Calculated properties

[HSE06//r²SCAN+rVV10] hydroxylated bixbyite In2O3(111) (3.4 bridging OH/nm²) after adsorption of 0.6 HCl/nm², in-plane supercell area: 1.78 nm2 (remark: a rebuilt layer, which a real surface needn't reach): vacuum level shift relative to the unmodified surface, referenced to the electrostatic potential deep in the slab = 0.38 eV
[r²SCAN+rVV10] fluorinated α-Al2O3(0001), with 15.3 bridging F per nm², after replacing 2.2 O per nm² by 2 F each, 1.37 nm² cell (remark: a rebuilt layer, which a real surface needn't reach): vacuum level shift relative to the unmodified surface, referenced to the electrostatic potential deep in the slab = 0.58 eV
[RPBE//r²SCAN+rVV10] Si(111), with one H on each top Si atom, after adsorbing 5.2 HF per nm², 1.15 nm² cell (remark: a rebuilt layer, which a real surface needn't reach; r2SCAN+rVV10 missed its lab check on level shifts): vacuum level shift relative to the unmodified surface, referenced to the electrostatic potential deep in the slab = 0.78 eV
[HSE06//r²SCAN+rVV10] originally bare GaN(10-10) in which 2.0 N per nm² were replaced by 3 Cl apiece, in-plane supercell area: 0.99 nm2: vacuum level shift relative to the unmodified surface, referenced to the electrostatic potential deep in the slab = 2.13 eV
[RPBE//r²SCAN+rVV10] fluorinated monoclinic ZrO2(001), with 7.5 bridging F per nm², after adsorbing 1.9 HF per nm², 1.07 nm² cell: vacuum level shift relative to the unmodified surface, referenced to the electrostatic potential deep in the slab = 0.24 eV
[RPBE//r²SCAN+rVV10] initially bare InP(110), after adsorbing 2.0 HCl per nm², 1.47 nm² cell (remark: r2SCAN+rVV10 missed its lab check on level shifts): vacuum level shift relative to the unmodified surface, referenced to the electrostatic potential deep in the slab = 0.75 eV
[r²SCAN+rVV10] hydroxylated β-Ga2O3(010) surface (initially 5.8 terminal OH nm⁻² and 5.8 bridging OH nm⁻²) at an adsorbed HCl coverage of 1.5 nm⁻², in-plane supercell area: 1.37 nm2: vacuum level shift relative to the unmodified surface, referenced to the electrostatic potential deep in the slab = 0.13 eV
[RPBE//r²SCAN+rVV10] aminated monoclinic HfO2(001), with 3.8 bridging NH2 and 3.8 bridging OH per nm², after adsorbing 1.9 HCl per nm², 1.05 nm² cell (remark: a rebuilt layer, which a real surface needn't reach; the starting surface has a lower form): vacuum level shift relative to the unmodified surface, referenced to the electrostatic potential deep in the slab = -0.57 eV
[RPBE//r²SCAN+rVV10] HF-adsorbed Ge(100) (θ = 1.6 HF/nm², clean starting surface: p(2×2), buckled dimers), in-plane supercell area: 1.28 nm2 (remark: r2SCAN+rVV10 missed its lab check on level shifts): vacuum level shift relative to the unmodified surface, referenced to the electrostatic potential deep in the slab = 0.56 eV
[r²SCAN+rVV10] Cl-substituted rutile TiO2(110) (initially bare, 2.6 O/nm² replaced, 2 Cl per O), in-plane supercell area: 1.15 nm2 (remark: a rebuilt layer, which a real surface needn't reach; sensitive to the slab's thickness): vacuum level shift relative to the unmodified surface, referenced to the electrostatic potential deep in the slab = 0.92 eV
[r²SCAN+rVV10] hydroxylated (0001) face of hexagonal-phase La2O3 in a rearranged configuration with OH, after exchanging 7.5 OH per square nanometer for bromine, in-plane supercell area: 1.20 nm2 (remark: a rebuilt layer, which a real surface needn't reach): vacuum level shift relative to the unmodified surface, referenced to the electrostatic potential deep in the slab = 1.62 eV
[RPBE//r²SCAN+rVV10] initially bare wurtzite ZnO(10-10) with 0.7 × 10¹⁴ O cm⁻² replaced by S, in-plane supercell area: 1.34 nm2: vacuum level shift relative to the unmodified surface, referenced to the electrostatic potential deep in the slab = 0.12 eV
[r²SCAN+rVV10] AlN(10-10), with one OH on each top Al and one H on each top N, after adsorbing 6.5 HF per nm², in-plane supercell area: 0.93 nm2 (remark: a rebuilt layer, which a real surface needn't reach; the starting surface has a lower form): vacuum level shift relative to the unmodified surface, referenced to the electrostatic potential deep in the slab = -1.46 eV
[HSE06//r²SCAN+rVV10] siloxane-bridged (0001) surface of α-quartz SiO2, initially bare, after substitution of 2 F for each of 0.7 O atoms per nm², in-plane supercell area: 1.44 nm2: vacuum level shift relative to the unmodified surface, referenced to the electrostatic potential deep in the slab = 0.06 eV
[HSE06//r²SCAN+rVV10] 2×1 dimer-reconstructed (100) face of Si0.5Ge0.5, with one H bonded to each dimer atom, once it has adsorbed 19.6 × 10¹⁴ O cm⁻², in-plane supercell area: 1.23 nm2 (remark: a rebuilt layer, which a real surface needn't reach; one random arrangement of the alloy; r2SCAN+rVV10 missed its lab check on level shifts): vacuum level shift relative to the unmodified surface, referenced to the electrostatic potential deep in the slab = 0.36 eV
[rev-vdW-DF2//r²SCAN+rVV10] 4H-SiC(0001), with one OH on each top Si atom, after replacing 6.1 OH per nm² by F, 0.98 nm² cell (remark: on the hexagonally stacked one of this polytype's two terraces; r2SCAN+rVV10 missed its lab check on level shifts; the starting surface has a lower form): vacuum level shift relative to the unmodified surface, referenced to the electrostatic potential deep in the slab = 0.83 eV
[HSE06//r²SCAN+rVV10] clean amorphous InGaZnO4 surface after O-to-S exchange at 0.9 sites per nm², in-plane supercell area: 1.16 nm2 (remark: one patch of a glass that a learned potential made): vacuum level shift relative to the unmodified surface, referenced to the electrostatic potential deep in the slab = 0.10 eV
[RPBE//r²SCAN+rVV10] β-Si3N4(0001) terminated by 6.0 NH2 and 6.0 NH per nm², after substitution of 2.0 NH2 per nm² by Cl, in-plane supercell area: 1.50 nm2: vacuum level shift relative to the unmodified surface, referenced to the electrostatic potential deep in the slab = 0.81 eV
[rev-vdW-DF2//r²SCAN+rVV10] hydroxylated MgO(111), with 13.1 bridging OH per nm², after replacing 13.1 OH per nm² by Cl, 0.92 nm² cell (remark: a rebuilt layer, which a real surface needn't reach): vacuum level shift relative to the unmodified surface, referenced to the electrostatic potential deep in the slab = 3.71 eV
[RPBE//r²SCAN+rVV10] hydroxylated bixbyite Y2O3(111) (3.1 bridging OH/nm²) after adsorption of 4.1 HF/nm², in-plane supercell area: 1.94 nm2: vacuum level shift relative to the unmodified surface, referenced to the electrostatic potential deep in the slab = -0.09 eV
[r²SCAN+rVV10] rearranged OH-terminated amorphous Ta2O5 after adsorption of 3.1 HF/nm², in-plane supercell area: 1.27 nm2 (remark: one patch of a glass that a learned potential made): vacuum level shift relative to the unmodified surface, referenced to the electrostatic potential deep in the slab = 0.42 eV
[rev-vdW-DF2//r²SCAN+rVV10] initially bare GaAs(110) surface at HF coverage of 6.7 nm⁻², in-plane supercell area: 1.35 nm2 (remark: r2SCAN+rVV10 missed its lab check on level shifts): vacuum level shift relative to the unmodified surface, referenced to the electrostatic potential deep in the slab = 1.56 eV
[rev-vdW-DF2//r²SCAN+rVV10] initially bare α-MoO3(010), after replacing 10.8 O per nm² by 2 F each, 1.29 nm² cell (remark: a rebuilt layer, which a real surface needn't reach; the slab may be too thin): vacuum level shift relative to the unmodified surface, referenced to the electrostatic potential deep in the slab = -1.39 eV